RbAgSc2S4 (P-6m2) was studied in DFT-PBEsol, where its energy of formation equals -1.49 eV per atom.
Within rev-vdW-DF2, TiNbWAl9 (Fmm2) is found to have a theoretical band gap of 0.00 eV.
CaLaS2 (P4/mmm) was studied in DFT-r2SCAN, where its bulk modulus equals 73 GPa.
ordered Zr0.25Ti0.75TaSi (Amm2) was studied in DFT-r2SCAN (remark: doubtful: the cell and its end members may not have kept one structure), where its energy of mixing from ZrTaSi and TiTaSi in the I4/mmm structure equals 15.22 meV/atom.